DFT results

Hg2Be3Se3Te2 (Cm), +1% uniaxial strain along [010]
functional: GW (G₀W₀@r2SCAN)
calculated bandgap: 1.54 eV

Tl6WO12 (R-3)
functional: HSE
calculated bandgap: 1.36 eV

Cu₂Ag (Cmcm, No. 63), +4.5% shear deformation between [100] and [010]
functional: GGA-PBEsol
calculated bandgap: 0.00 eV

α-CF4 (C2/c), at 0.5 GPa
functional: rev-vdW-DF2
calculated bandgap: 9.35 eV

Al₈Ru₂Ni₃Rh₃ (P4/mmm, No. 123), P4/mmm-type order, 50% pairs of dissimilar atoms
functional: HSE
calculated bandgap: 0.00 eV

SnSi7 (I-42m), on the lattice of GeSi7
functional: r²SCAN
calculated bandgap: 0.52 eV

AlCd₄Hf₅ (P4/mmm, No. 123)
functional: HISS
calculated bandgap: 0.00 eV

Al₃NiRu₂ (P4/mmm, No. 123), at the lattice parameters of Fe₂NiAl₃
functional: rSCAN
calculated bandgap: 0.00 eV

Ir₈Zr (I4/mmm, No. 139)
functional: GGA-PBEsol
calculated bandgap: 0.00 eV

UWN4 (P4/mmm)
functional: HSE
calculated bandgap: 0.00 eV

Ga₂Ta₂Fe (P4/mbm, No. 127)
functional: r²SCAN
calculated bandgap: 0.00 eV

MgHg₃S₄ (Amm2, No. 38)
functional: B1WC
calculated bandgap: 1.10 eV